First-principles data

Formula	Space group	System	Theory	Remark	Calculated band-gap energy [eV]
orthorhombic Sb₅B₂P₅As₂	Imm2	using the In₅B₂P₅As₂ cell parameters	PBEsol	-	0.00
orthorhombic C₂H₄S₂	Pna2₁	+1.5% [010]/[100] shear strain	HSE06+D3	doubtful: the cell may not be fully relaxed	3.13
Hf2Fe2In	P4/mbm	-	r2SCAN	-	0.00
triclinic Cu₄Sr₄TeSSe₄	P-1	-	WC	-	0.84
W5Ge3	I4/mcm	-1% biaxial strain in the (001) plane	PBEsol	-	0.00
Mg2Pt10As3P	C2	on the lattice of Mg2Ni10As3P	HSE06	-	0.00
WNi3	P21/m	on the lattice of TaNi3	r2SCAN	-	0.00
monoclinic SnCd₂O₄	C2/m	-	PBEsol	-	0.52
monoclinic Pt₅Pd	C2/m	-	PBEsol+DMFT	-	0.00
rhombohedral Sn₃Ge₂SiN₈	R3m	uniaxial [1-100] strain of -0.5%	PBEsol	-	0.73
orthorhombic In₂Ce	Cmmm	-	HSE06	-	0.00
orthorhombic CN₆O	Pnma	under 1 GPa	HSE06+D3(BJ)	-	4.77